Task: estimate the r2SCAN result for an O atom (neighbours Ga at 1.87 Å (which has 4 O), Zn at 1.93 Å (4 O), In at 2.08 Å (5 O); 2.76 Å from the defect) at an O vacancy (charge +2; the missing O was bonded to 2 In and 1 Zn; nearest metals Zn at 2.0 Å, In at 2.1 Å, In at 2.3 Å, Zn at 2.7 Å and Zn at 3.1 Å) in amorphous InGaZnO4 (remark: such values missed their lab check; a learned potential made the glass).
Answer: ¹⁷O C_Q 6.45 MHz and quadrupole asymmetry parameter η 0.52